First-principles data

crystal & space group & functional & remark & formation energy [eV per atom] \\
\hline
In5P2AsSb2 & Imm2, #44 & LDA & doubtful: it includes the strain energy of another functional's geometry & -0.14 \\
ZrTiWSi2 & Cmmm, #65 & GGA-PBEsol & - & -0.75 \\